{"formula": "Fe2Se3O9", "sg": "P63/m", "case": "+3% uniaxial strain along [0001]", "xc": "PBEsol", "remark": "not the ground state", "electron effective mass m* [m0]": 1.77}
{"formula": "Cd₄HfSnO₈", "sg": "P2/m", "case": "under an applied pressure of 7.5 GPa", "xc": "PBEsol", "electron effective mass m* [m0]": 0.19}
{"formula": "LaH3", "sg": "Fm-3m", "case": "+1% uniaxial strain along [110]", "xc": "PBE", "remark": "without LO-TO splitting", "maximum zone-center phonon frequency (no LO-TO splitting) [cm^-1]": 939}
{"formula": "WSeTe", "sg": "R3m", "xc": "SevenNet-0+D3(BJ) (machine-learned potential)", "volume per atom [Å³ per atom]": 22}
{"formula": "BaMnZn2", "sg": "P4/mmm", "case": "spins alternating (110) planes", "xc": "PBE", "electronic density of states near the Fermi level (within about 0.4 eV) [states/eV per atom]": 0.899, "highest spin magnetic moment among all atomic sites [Bohr magnetons]": 3.621, "energy relative to the FM-initialized state [meV per Mn atom]": 151.2}
{"formula": "CsKPb₂Cl₆", "sg": "P4/mmm", "xc": "PBEsol", "electron effective mass m* [m0]": 0.26}
{"formula": "MnB₈C₆", "sg": "Imma", "xc": "PBE", "net spin moment [μB per atom]": 0.3}
{"formula": "CdHgSeTe", "sg": "Pmm2", "xc": "revPBE+D3(BJ)", "volume per atom [Å³ per atom]": 32}